{"formula": "gas-phase EI fragmentation POF3 + e⁻ → [PF3]⁺ + O + 2e⁻", "xc": "PBE0-D3(BJ)//ωB97X-D3(BJ)", "remark": "not checked against measurements", "thermochemical threshold at 0 K [eV]": 16.66}
{"formula": "H on Se's site in free-standing monolayer 1T-PtSe2", "xc": "r²SCAN+rVV10", "remark": "depends on the cell's size; not checked against measurements", "formation energy for charge state q = 0, with μ_Se from solid Se and the other species referenced to H2 gas [eV]": 1.94}
{"formula": "IrCl3 + Br⁺ + 2e⁻ channel in the electron ionization of gas-phase IrCl3Br", "xc": "B2GP-PLYP-D3(BJ)//ωB97X-D3(BJ)", "remark": "not checked against measurements; includes a large, rough spin-orbit shift; a ground state's spin is unsure", "thermochemical threshold at 0 K [eV]": 13.50}
{"formula": "ZnO, layered hexagonal, buckling suppressed by constraint, Mg dopant on 58.3% of cation sites", "case": "stress-free, one quasi-random Mg28Zn20O48 cell", "xc": "HSE06 on r²SCAN+rVV10 geometries", "remark": "not checked against measurements", "E − E_wz [meV per formula unit]": 12.1}
{"formula": "hydroxylated m-ZrO2(-111) at a bridging OH coverage of 4.5 nm⁻²", "case": "C atom (bonded to O and Mo; one of 6 alike) of intact adsorbed Mo(CO)6, coverage 0.75 per nm²", "xc": "r²SCAN on r²SCAN+rVV10 geometries", "Q_Bader of C (ground state) [e]": 0.93, "max–min spread in initial-state C 1s chemical shifts among like atoms [eV]": 0.17}
{"formula": "wurtzite polymorph of Zn0.67Mg0.33O missing 4.17% of its lattice oxygen with the resulting vacancies uncompensated", "case": "stress-free, one quasi-random Zn32Mg16O46 cell, single domain", "xc": "DFT-PBEsol", "remark": "the same calculation in r2SCAN+rVV10 missed its lab check", "d33 [pm/V]": 15.1, "d31 [pm/V]": -6.6, "d15 [pm/V]": -9.3, "effective thin-film piezoelectric constant d33,f, clamped in plane, along c [pm/V]": 7.95}
{"formula": "HfO2", "sg": "Pca21", "case": "Cr on Hf's site", "xc": "DFT-HSE06", "remark": "less sure for a partly filled d or f shell; a charge may not be stable; the host's gap may be too narrow; this method missed its lab check", "charge-state transition level (2+/+) referenced to the VBM [eV]": 0.22, "charge-state transition level (2+/+) under the CBM [eV]": 5.86}
{"formula": "reaction 3 Rh(acac)3(g) + 8 SiH2I2(g) → Rh3Si4(s) + 4 SiI4(g) + 9 CH3CCH(g) + 9 CH2CO(g) + 7/2 H2(g) + 9 H2O(g)", "case": "acac: acetylacetonate", "xc": "r²SCAN+rVV10//rev-vdW-DF2", "remark": "this method missed its lab check, putting depositions too far uphill", "ΔE_el for the reaction [eV]": 24.79, "reaction Gibbs energy at 200 °C with all gaseous species at partial pressures of 1 bar [eV]": 5.12, "reaction Gibbs energy at 300 °C with all gaseous species at partial pressures of 1 bar [eV]": 1.36, "reaction Gibbs energy at 400 °C with all gaseous species at partial pressures of 1 bar [eV]": -2.36}
{"formula": "bare (111) face of copper", "case": "reaction AcOH → C2H3O2* + H* (by C-H scission; AcOH = acetic acid), 0.88 nm² cell", "xc": "r²SCAN+rVV10", "partial charge of the reacting Cu atom at the transition state from Bader analysis [e]": 0.15, "partial charge of the reacting C atom at the transition state from Bader analysis [e]": -0.14, "partial charge of the reacting H atom at the transition state from Bader analysis [e]": -0.11}
{"formula": "α-quartz SiO2(10-10) with 7.6 vicinal silanols per nm²", "case": "etch step (*O)3Si(OH) + HF(g) → (*O)3SiF + H2O(g) (HF replacing OH), 1.31 nm² cell", "xc": "HSE06-D3(BJ)//r²SCAN+rVV10 with a CCSD(T) cluster correction", "remark": "not checked against measurements", "ΔE_ads prior to reaction (< 0 when bound) [eV]": -0.58, "ΣE(isolated products) − ΣE(isolated reactants) [eV]": 0.03, "reaction energy before product desorption (relative to isolated reactants) [eV]": -0.74, "desorption energy E_des of the volatile product [eV]": 0.77}
{"formula": "gas-phase reaction Si(CH3)2(N(CH3)2)2 + HOSiH2OSiH2OH → Si(CH3)2(N(CH3)2)(OSiH2OSiH2OH) + HN(CH3)2", "case": "second reactant: a molecular model of a pair of neighbouring silanols; surface modeled: silica", "xc": "PBE0-D3(BJ)//ωB97X-D3(BJ)", "remark": "not checked against measurements", "molar reaction enthalpy Δ_rH at T = 298 K [kJ/mol]": -94.6}
{"formula": "Y-doped polar orthorhombic (Pca2_1) ZrO2 with Y on 6.25% of cation sites, compensating vacancies on 1.56% and uncompensated vacancies on 1.56% of the O sites", "case": "stress-free, one quasi-random Zr30Y2O62 cell, lowest unconstrained path found for polarization reversal in 32 formula units", "xc": "DFT-PBEsol", "remark": "not checked against measurements; a path that begins at a vacancy wasn't tried", "polarisation switching barrier [meV per formula unit]": 33.1}
{"formula": "wurtzite GaN with a Sc cation site fraction of 50% and every dopant column along c fully occupied", "case": "stress-free, Ga24Sc24N48 cell, lowest unconstrained path found for polarization reversal in 48 formula units", "xc": "r²SCAN+rVV10", "remark": "not checked against measurements", "polarisation switching barrier [meV per formula unit]": 63.6}
{"formula": "wurtzite ZnO, 180° domain wall, (11-20) wall plane", "case": "the armchair inversion boundary, at +3% biaxial strain across the polar axis", "xc": "r²SCAN+rVV10", "remark": "this method missed its lab check", "dilation across the domain wall [pm]": 6}
{"formula": "loss of one I atom from adsorbed SiH2I to the surface, forming SiH2* and I*, on Si-terminated WSi2(112) in the tetragonal phase", "xc": "r²SCAN+rVV10//rev-vdW-DF2", "remark": "not checked against measurements", "reaction energy relative to isolated adsorbed species, without coadsorbate interactions [eV]": -0.67}
{"formula": "tetragonal rutile SnO2", "case": "Li_{Sn} defect, charge -3, no free-carrier scattering, 1e20 defects/cm³, averaged over directions", "xc": "HSE06 (partly with r²SCAN force constants) + T-matrix and Boltzmann transport", "remark": "the same calculation in r2SCAN missed its lab check on dopants that give free carriers", "κ_L (300 K, defect mass perturbation only) [W/(m K)]": 40.4}
{"formula": "amorphous Al2O3 with 7.2 OH/nm²", "case": "reaction SiH3Me → SiH2Me* + H* (SiH3Me = methylsilane), 1.11 nm² cell", "xc": "r²SCAN+rVV10", "remark": "one patch of a glass that a learned potential made; the slab has a lower form", "partial charge of the reacting O atom at the transition state from Bader analysis [e]": -1.57, "partial charge of the reacting Al atom at the transition state from Bader analysis [e]": 2.57, "partial charge of the reacting Si atom at the transition state from Bader analysis [e]": 2.91, "partial charge of the reacting H atom at the transition state from Bader analysis [e]": -0.77}
{"formula": "amorphous InGaZnO4 generated with a cooling rate of 270 K/ps", "case": "O atom (bonded to 2 In and 1 Ga; 3.80 Å from the defect) at interstitial H (charge -1; as a hydroxyl; nearest metals Ga at 2.4 Å, In at 2.6 Å, In at 2.6 Å, Zn at 3.0 Å and Ga at 3.2 Å)", "xc": "LAK on r²SCAN geometries", "remark": "such values missed their lab check; a learned potential made the glass; it may ionize in a larger cell; metals trap two of the electrons, and in HSE06 such forms are almost never as stable as charge +1; includes a lasting rearrangement of the glass", "¹⁷O QCC (C_Q) [MHz]": 4.18}
{"formula": "gaseous CF2=CFCH=CH2⁻", "case": "doublet, anion of: 1,1,2-trifluoro-1,3-butadiene", "xc": "ωB97X-D3(BJ)", "zero-point energy E_ZP [eV]": 1.601}
{"formula": "CH2NH adsorbed on Si-terminated CoSi2(111)", "xc": "detailed balance with unit sticking on r²SCAN+rVV10//rev-vdW-DF2", "remark": "the same calculation in rev-vdW-DF2 missed its lab check on binding energies", "base-10 logarithm of the desorption rate constant in s⁻¹ at 200 °C": -1.5, "base-10 logarithm of the desorption rate constant in s⁻¹ at 300 °C": 1.9, "base-10 logarithm of the desorption rate constant in s⁻¹ at 400 °C": 4.2}
{"formula": "Ni(iPr-dad) adsorbed on Ni-terminated δ-Ni2Si(100) (axes b < a < c)", "case": "iPr-dad: 1,4-diisopropyl-1,4-diazabutadiene", "xc": "rev-vdW-DF2", "longest carbon-nitrogen bond length in the adsorbate [angstrom]": 1.49}
{"formula": "antipolar orthorhombic Pbca HfO2 with a calcium cation fraction of 3.12% and a compensating oxygen-vacancy concentration of 1.56% of O sites", "case": "clamped to the polar phase's (111) plane at +1% biaxial strain, in its own lowest orientation, one quasi-random Hf31CaO63 cell", "xc": "HSE06 on r²SCAN+rVV10 geometries", "remark": "not checked against measurements", "calculated band gap E_g (counting any defect levels) [eV]": 5.6}
{"formula": "m-phase HfO2(001) on an amorphous SiO2 layer", "case": "O atom (bonded to 1 Si at 1.57 Å and 1 Hf at 1.94 Å with an angle of 162°; 2.8 Å from the defect's centre; 0.7 Å into the amorphous SiO2 from the interface) at an O vacancy (charge 0; 1.8 Å into the monoclinic HfO2 from the interface) in a stack", "xc": "r²SCAN ΔSCF on HSE06 geometries", "remark": "atoms' shifts narrowly missed their lab check; one small model of the interface; includes this model's interface dipole", "O 1s XPS peak shift on the binding-energy scale, measured from the mean position inside the defect-free monoclinic-phase HfO2 [eV]": -0.13}
{"formula": "Be_Ga at the 180° domain wall parallel to (10-10) in hexagonal wurtzite GaN", "case": "the zigzag inversion boundary IDB*, charge -1, one defect per 99 Å² of wall, wall moving held flat", "xc": "r²SCAN+rVV10", "remark": "not checked against measurements", "intrinsic domain-wall motion barrier (no defect) for the same wall area [eV]": 3.439}
{"formula": "4H-SiC", "sg": "P63mc", "case": "Be on Si's site next to interstitial H, 4H polytype, charge -1, nearly C3v symmetry, local vibrational mode: the 3rd highest of 4, in a phonon gap", "xc": "DFT-r2SCAN", "remark": "its lab check passed, but had no case like this", "change in harmonic wavenumber upon deuteration at the defect's H site [1/cm]": -11.5, "harmonic frequency ratio r = ω(H)/ω(D) for deuterium substitution of the defect's hydrogen": 1.017, "Δν_harm (¹²C→¹³C, one C at 1.07 Å from defect H) [1/cm]": -12.4}
{"formula": "amorphous Si3N4 with 4.3×10¹⁴ cm⁻² NH2 and 4.3×10¹⁴ cm⁻² NH", "case": "reaction [C2H3O2]* + HfCpCl3 → Cl* + [C2H3O2]Hf(C5H5)Cl2 (HfCpCl3 = trichloro(cyclopentadienyl)hafnium) at a full inhibitor layer of acetic acid (bound by AcOH + NH2* → C2H3O2* + NH3; 4.3 per nm²), 1.16 nm² cell", "xc": "r²SCAN+rVV10", "remark": "not checked against measurements; from a constrained structure, not a true saddle; its edge-sharing tetrahedra may be unusually reactive; one patch of a glass that a learned potential made; the slab has a lower form; the true top may be higher", "E_TS relative to the separated reactants [eV]": 0.38, "E_TS − E_IS, with the adsorbed state as initial state (IS) [eV]": 1.39}
{"formula": "gas-phase dissociative electron attachment e⁻ + SeMe2 → SeMe⁻ + CH3", "xc": "r²SCAN-D4//ωB97X-D3(BJ)", "remark": "not checked against measurements", "thermochemical threshold at 0 K [eV]": 0.78}
{"formula": "(0001)-oriented wurtzite Al0.67Sc0.33N between shorted (111)-oriented platinum electrodes", "case": "8 cation planes thick, ordered alloy with zigzag chains of the rarer cation, fcc Pt strained to fit the film, single domain, with 1 N added for each outermost cation at its top interface, polarized away from the top interface", "xc": "TASK on r²SCAN+rVV10 geometries", "remark": "not checked against measurements; an interface reacted", "out-of-plane E-field in the film (negative if depolarizing) [MV/cm]": -0.9}
{"formula": "gaseous MoO2(NH2)", "case": "name: amidodioxomolybdenum", "xc": "r²SCAN-D4//ωB97X-D3(BJ)", "remark": "not checked against measurements", "vertical ionization energy [eV]": 8.72, "adiabatic ionization energy [eV]": 8.43, "vertical electron affinity EA_v [eV]": 1.20, "adiabatic electron affinity (AEA) [eV]": 1.39, "vertical electron detachment energy of the anion [eV]": 1.41}
{"formula": "the reaction Ru(acac)2(CO)2(g) + 2 SiH4(g) → Ru(s) + 2 SiH3OC(CH3)(CHC(CH3)(O))(g) + 1/2 C2H4(g) + CO2(g)", "case": "acac: acetylacetonate", "xc": "optB88-vdW//rev-vdW-DF2", "remark": "this method missed its lab check, putting depositions too far uphill", "ΔE_el for the reaction [eV]": -0.76, "reaction Gibbs energy at 200 °C with all gaseous species at partial pressures of 1 bar [eV]": -1.07, "reaction Gibbs energy at 300 °C with all gaseous species at partial pressures of 1 bar [eV]": -1.16, "reaction Gibbs energy at 400 °C with all gaseous species at partial pressures of 1 bar [eV]": -1.26}
{"formula": "LuRh3B2", "sg": "P6/mmm", "case": "averaged over orientations, single crystal with fully diffuse surfaces", "xc": "RPBE + a Boltzmann size-effect model", "remark": "not checked against measurements; its bulk resistivity comes from a calculation that missed its lab check", "resistivity of a 5 nm wide square wire at 295 K [uOhm cm]": 130, "resistivity of a 10 nm wide square wire at 295 K [uOhm cm]": 98.8, "resistivity of a 20 nm wide square wire at 295 K [uOhm cm]": 83.2, "resistivity of a 50 nm wide square wire at 295 K [uOhm cm]": 74.4}
{"formula": "amorphous In-Zn mixed oxide with a molar In-to-Zn ratio of 2:1", "case": "Zn atom (bonded to 4 O; 3.74 Å from the defect) at an O vacancy (charge +2; the missing O was bonded to 3 In; nearest metals In at 2.1 Å, In at 2.6 Å, In at 3.4 Å, In at 3.5 Å and In at 3.5 Å)", "xc": "LAK on r²SCAN geometries", "remark": "such values missed their lab check; a learned potential made the glass", "⁶⁷Zn quadrupole coupling constant (C_Q) [MHz]": -19.2}